Simulation summary

When Ga in the symmetric tilt Σ3(112)/[11̄0] GB of fcc Cu (solute on the roomiest Cu site, 0.63 nm² of boundary per solute atom) is calculated with DFT (r2SCAN) (remark: this method missed its lab check), the E_seg relative to a substitutional site in bulk Cu (negative if bound) is -0.06 eV.